We ran DFT-HSE06 on the Ga_Al–C_O complex in α-Al2O3 (R-3c) (charge +1, spin 1/2, about C1 symmetry, nucleus: Al with 5 O at 1.87 to 2.01 Å and 1 C at 1.94 Å, 1.94 Å from the atom with the most spin) (remark: this charge is never the stable one; the isotropic part lacks core polarization) and found that its a_iso(²⁷Al) is -32.2 MHz and its axial part b of the aluminum-27 hyperfine interaction (A∥ = A_iso + 2b) is 0.84 MHz.